[DFT (r2SCAN)] B1 NbC, Cl_C center, 12.5% Cl doping: DOS within ~0.4 eV of EF = 0.439 states/eV per atom
[DFT-LDA] InGaAsSb (space group R3m), neutral Sb interstitial, 28-atom cell: DOS within ~0.4 eV of EF = 0.154 states/eV per atom